Task: estimate the PET-MAD-S 1.6 (machine-learned potential) result for trigonal CsNaSeF6 (P312, trigonal).
Answer: cell volume per atom 20 Å^3/atom

Task: estimate the HSEsol result for cubic Ir2Si (Fm-3m, cubic).
Answer: electronic DOS in a window of about ±0.2 eV centered on the Fermi energy 0.608 states/eV per atom and mean Fermi velocity ⟨vF⟩ 8.232 10⁵ m/s

Q: What does DFT (PBEsol) give for tetragonal CdPbN2 (I-42d, tetragonal)?
A: The calculated Eg is 0.0 eV.

Q: What does LDA+U give for rhombohedral ZnHfO3 (R-3, rhombohedral)?
A: The calculated minimum direct energy gap is 4.507 eV.